First-principles data

W (space group Im-3m, cubic), in tension along [221], other stresses relaxed by r²SCAN -> smallest tungsten–tungsten separation at maximum stress between atoms that were neighbours at zero strain 2.67 Å, maximum W-W distance at maximum stress among pairs that are neighbors at zero strain 3.48 Å